{"formula": "GaAs (gallium monoarsenide)", "case": "Wᵢ defect, charge +3, spin 3/2, about Td symmetry, nucleus: As with 4 Ga at 2.37 to 2.47 Å, 5.06 Å from the atom with the most spin, mean of 4 alike", "xc": "HSE06 hybrid DFT", "remark": "the isotropic part lacks core polarization; in a test radical the isotropic part was over 25% off the all-electron value", "smallest-magnitude principal value of the ⁷⁵As hyperfine tensor [MHz]": 6.71, "⁷⁵As A-tensor principal value (second largest in magnitude) [MHz]": 6.71, "⁷⁵As A-tensor principal value A_3 (ordered by increasing magnitude) [MHz]": 13.3}